Calculated properties

Q: What does optB86b-vdW give for a (001) surface slab of MgO (about 10 Å thick, with Ni for the outermost Mg)?
A: The density of states within about 0.2 eV of the Fermi level is 0.278 states/eV per atom, the spin polarisation near the Fermi level is -57.62 % and the largest spin moment on one atom is 1.343 μB.

Task: estimate the GGA-PBEsol result for the ZrN(10-10) surface in P6_3/mmc (10.9 Å film).
Answer: density of states within about 0.2 eV of the Fermi level 0.393 states/eV per atom

Q: What does GGA-PBE give for the Ta2WCN2(010) surface in Amm2 (4.6 Å film)?
A: The density of states within about 0.2 eV of the Fermi level is 0.980 states/eV per atom.

Task: estimate the LDA result for a (0001) surface slab of Fe3Co2 (about 8 Å thick ({111} on the underlying cubic axes), with Pd for the outermost Co).
Answer: density of states within about 0.2 eV of the Fermi level 1.133 states/eV per atom, spin polarisation near the Fermi level -70.28 % and largest spin moment on one atom 2.757 μB

Task: estimate the GGA-PBEsol result for the (10-10) surface of Ti2InN3 in P-3m1 (10.6 Å film).
Answer: density of states within about 0.2 eV of the Fermi level 0.296 states/eV per atom

Task: estimate the GGA-PBEsol result for the YMnSi(100) surface in P4/nmm (3.9 Å film) (remark: doubtful).
Answer: density of states within about 0.2 eV of the Fermi level 0.548 states/eV per atom and spin polarisation near the Fermi level -31.25 %

Q: What does rev-vdW-DF2 give for a sheet of Hf3S2Se2Te2 in C2/m (1 layer)?
A: The density of states within about 0.2 eV of the Fermi level is 0.172 states/eV per atom.

Q: What does BLYP give for RuCuAl2 in P4/mmm?
A: The density of states within about 0.2 eV of the Fermi level is 0.294 states/eV per atom and the mean Fermi velocity is 6.778 10⁵ m/s.